DFT results

BaNiSn (space group Pnma), (010) surface, no spin
functional: DFT-r2SCAN
surface energy: 0.4 J m-2

CoCuGa (space group P4mm)
functional: DFT-r2SCAN
maximum local magnetic moment: 1.59 μB
volume magnetization μ_0M: 0.19 T
magnitude of the spin polarisation P at the Fermi energy: 11 %

GaAs–35% AlAs solid solution with 10^17.55 cm⁻³ Mg doping, grown at 600 °C (anion share 0.42)
functional: VASP (PBEsol with hybrid band edges)
log10 of the free hole concentration p in cm⁻³: 17.48
thermal ionisation energy of the acceptor: 0.0334 eV
log10 of the compensating charge concentration in cm⁻³: 15.64
μ − μ_sat: 0.0240 eV

ordered Ba0.5Sr0.5O (space group P4mm)
functional: DFT-r2SCAN
D_calc: 5.51 g cm⁻³
formation energy with respect to competing phases: 35 meV atom⁻¹
cohesive energy: 5.21 eV per atom